{"compound": "HgGeN₂(110) surface", "space_group": "Pna2₁, orthorhombic", "method": "r²SCAN", "remark": "may be polar", "specific surface energy [J m-2]": 1.16}
{"compound": "europium orthosilicate (Eu₂SiO₄)", "space_group": "P2₁/c, monoclinic", "system": "(102̄)-oriented surface", "method": "r²SCAN", "specific surface energy [J m-2]": 0.84}